Relaxed structures from a DFT study of the aqueous cleavage of the Ga-N bond of Ga(OH)F(H2O)-NHGa(OH)2(H2O) (a cluster model of GaN) by F⁻; 3 further explicit waters

They can include metastable forms and fragments. Learned potentials proposed many of the starting structures.

The reactants' complex (2 F, 2 Ga, 14 H, 1 N and 8 O atoms, charge -1, singlet), relaxed in B3LYP-D4 in a continuum of water:
27
pbc="F F F"
O 1.718 -2.431 1.021
Ga 1.144 -0.698 0.752
O 2.187 0.719 1.291
O -0.557 -0.573 1.646
N 0.855 -0.539 -1.174
Ga -0.531 0.657 -1.905
O 0.05 2.413 -1.947
O -2.127 0.588 -1
F -0.741 0.053 -3.63
F -2.226 -1.766 0.345
O -1.561 1.845 1.371
O 0.818 3.02 0.605
O -0.457 -3.682 -0.3
H 1.802 -2.653 1.96
H 2.399 0.685 2.236
H -0.91 0.373 1.667
H -1.296 -1.122 1.131
H 1.746 -0.274 -1.609
H 0.743 2.547 -2.61
H -2.251 -0.299 -0.587
H 0.653 -1.485 -1.521
H -1.874 1.525 0.486
H -0.747 2.366 1.16
H 0.61 2.857 -0.349
H 1.364 2.241 0.872
H -1.145 -3.004 -0.098
H 0.335 -3.363 0.186

The products' complex (2 F, 2 Ga, 14 H, 1 N and 8 O atoms, charge -1, singlet), relaxed in B3LYP-D4 in a continuum of water:
27
pbc="F F F"
O 1.743 -1.379 2.345
Ga 1.103 -1.028 0.638
O 2.078 -1.753 -0.767
O -0.71 -1.373 0.578
N 1.437 0.926 0.45
Ga -1.543 1.42 -1.803
O 0.234 1.862 -1.972
O -1.787 -0.41 -1.797
F -2.611 2.209 -3.055
F -2.073 2.194 -0.222
O 0.456 0.691 3.734
O -1.798 0.634 2.047
O 0.472 -1.517 -3.02
H 1.467 -2.251 2.665
H 2.241 -2.699 -0.639
H 0.999 1.437 1.223
H -1.102 -1.115 -0.288
H 1.047 1.302 -0.441
H 0.658 1.332 -2.665
H -2.693 -0.683 -2.008
H 2.437 1.144 0.473
H -0.346 0.763 3.17
H 0.947 -0.065 3.337
H -1.911 1.299 1.339
H -1.445 -0.154 1.555
H -0.364 -1.167 -2.641
H 1.064 -1.618 -2.237

An intermediate (2 F, 2 Ga, 14 H, 1 N and 8 O atoms, charge -1, singlet), relaxed in B3LYP-D4 in a continuum of water:
27
pbc="F F F"
O 1.429 -2.171 -0.964
Ga 1.269 -0.337 -0.702
O 2.815 0.67 -0.946
O -0.079 0.446 -1.706
N 0.967 -0.168 1.248
Ga -0.818 -0.287 2.011
O -2.165 0.547 1.095
O 1.979 3.001 0.353
F -0.712 0.296 3.74
F -1.248 -2.065 2.171
O -1.008 -3.225 -0.315
O -0.768 2.586 -0.292
O -2.465 -0.999 -1.196
H 1.656 -2.388 -1.88
H 3.01 0.815 -1.883
H -0.904 -0.085 -1.661
H -0.527 1.838 -0.916
H 1.557 -0.863 1.721
H -1.813 1.358 0.668
H 2.353 2.231 -0.136
H 1.351 0.745 1.519
H -1.102 -2.948 0.619
H -0.107 -2.898 -0.571
H 1.017 2.95 0.165
H -1.207 3.255 -0.837
H -2.012 -1.837 -0.943
H -2.465 -0.47 -0.362

An intermediate (2 F, 2 Ga, 14 H, 1 N and 8 O atoms, charge -1, singlet), relaxed in B3LYP-D4 in a continuum of water:
27
pbc="F F F"
O 2.63 -2.235 0.976
Ga 1.542 -0.76 0.684
O 2.556 0.808 0.745
O 0.157 -0.809 1.914
N 0.929 -0.792 -1.197
Ga -0.898 -0.275 -1.715
O -0.27 1.743 -1.941
O -2.216 0.41 -0.585
F -1.185 -0.233 -3.538
F -1.534 -2.084 -1.559
O -1.338 1.592 1.604
O 0.753 2.746 0.257
O -1.491 -2.818 1.047
H 2.132 -2.963 1.377
H 2.986 0.923 1.605
H -2.066 1.95 2.131
H -0.917 -2.095 1.407
H 1.594 -0.223 -1.731
H 0.365 1.863 -2.664
H -2.772 -0.322 -0.277
H 1.063 -1.753 -1.528
H -1.749 1.185 0.783
H 0.154 2.156 -1.121
H 0.009 2.485 0.849
H 1.471 2.09 0.472
H -0.362 0.02 1.915
H -1.542 -2.61 0.088

A reactant or product on its own (1 F, 2 Ga, 8 H, 1 N and 5 O atoms, singlet), relaxed in B3LYP-D4 in a continuum of water:
17
pbc="F F F"
O -1.006 2.679 -1.173
Ga -0.917 1.04 -0.368
O -2.308 0.341 0.593
O -0.546 -0.262 -1.807
N 0.69 0.874 0.736
Ga 1.418 -0.942 0.97
O 1.21 -1.701 -0.728
O 0.675 -1.863 2.37
F 3.2 -0.784 1.328
H -1.899 2.882 -1.491
H -3.154 0.422 0.128
H -0.225 0.135 -2.634
H 0.174 -0.942 -1.479
H 1.424 1.472 0.338
H 1.056 -2.658 -0.704
H 0.492 1.266 1.664
H -0.283 -1.96 2.257
